First-principles data

CuInSe2 (copper indium selenide) (space group R3m) was studied in DFT (PBEsol), where its formation energy per atom equals -0.36 eV per atom. When CuInSe2 (I-42d) is measured, the formation enthalpy is -200 kJ/mol.
Within hybrid DFT (HSE06), ordered ZrTaSi0.25Ge0.75 (space group Amm2) is found to have a formation energy per atom of -0.78 eV per atom.